Simulation summary

PET-OMAD-S+D3(BJ) (machine-learned potential) gives ordered GaTe0.5Se0.5 in R3m (biaxial ε∥ = -1.2%, (0001) plane) a lowest zone-centre optic mode frequency (negative when imaginary) of 41.34 cm^-1.

DFT (PBEsol) gives Y2InN3 in P-3m1 a lowest zone-centre optic mode frequency (negative when imaginary) of 96.33 cm^-1 and an ε∞ (isotropic average) of 9.157.

PET-OMat-S (machine-learned potential) predicts that TaNb3C4 in C2/m has a lowest zone-centre optic mode frequency (negative when imaginary) of 89.42 cm^-1.

PET-OMat-S (machine-learned potential) gives CuNiSe2 in P3m1 a lowest zone-centre optic mode frequency (negative when imaginary) of 45.56 cm^-1.

MACE-MPA-0+D3(BJ) (machine-learned potential) gives KGaSnO4 in P6_3 a lowest zone-centre optic mode frequency (negative when imaginary) of -103.6 cm^-1.

SevenNet-l3i5 (machine-learned potential) predicts that K3Ta2NbO9 in P4/mmm (under +2.25% shear between [100] and [001]) has a lowest zone-centre optic mode frequency (negative when imaginary) of -169.5 cm^-1.

PET-OMAD-S (machine-learned potential) gives Hg4BeSeTe4 in R3m a lowest zone-centre optic mode frequency (negative when imaginary) of 13.67 cm^-1.

DFT (PBEsol) gives InAlZnO4 in R3m a lowest zone-centre optic mode frequency (negative when imaginary) of 93.17 cm^-1, an ε∞ (isotropic average) of 4.092 and a direction-averaged n(0) of 2.023.

DFT (PBE) predicts that TaW in Cmmm (biaxial ε∥ = -2.4%, (100) plane) has a lowest zone-centre optic mode frequency (negative when imaginary) of 144.8 cm^-1.

PET-OMat-S (machine-learned potential) predicts that L10 AuCu in P4/mmm (biaxial ε∥ = -2%, (001) plane) has a lowest zone-centre optic mode frequency (negative when imaginary) of 139.1 cm^-1.

PET-MAD-S 1.6 (machine-learned potential) predicts that YSc2Ga2N5 in I4mm has a lowest zone-centre optic mode frequency (negative when imaginary) of -145.9 cm^-1.

SevenNet-l3i5 (machine-learned potential) gives MnCuV2O7 in C2 a lowest zone-centre optic mode frequency (negative when imaginary) of 48.58 cm^-1.

GFN1-xTB (tight binding) predicts that anti-CdI2-type dititanium oxide (biaxial ε∥ = -4.5%, (0001) plane) has a lowest zone-centre optic mode frequency (negative when imaginary) of 150.5 cm^-1.

PET-OMAD-S (machine-learned potential) predicts that Si5Ge4Sn in R3m has a lowest zone-centre optic mode frequency (negative when imaginary) of 35.42 cm^-1.

r2SCAN meta-GGA predicts that tetragonal barium titanate has a lowest zone-centre optic mode frequency (negative when imaginary) of -127.8 cm^-1, an ε∞ (isotropic average) of 5.455, a direction-averaged n(0) of 2.336 and an extraordinary minus ordinary refractive index of -0.154. As measured, BaTiO3 (P4mm) has an electronic permittivity of 5.8 (square of refractive index), a refractive index of 2.4 (average index) and a size of the birefringence of 0.055 (tetragonal, single crystal, 298 K, negative, n_c - n_a = -0.055).

MACE-MPA-0 (machine-learned potential) predicts that BaCoPtAs2 in I-4m2 (remark: not the ground state) has a lowest zone-centre optic mode frequency (negative when imaginary) of 53.91 cm^-1.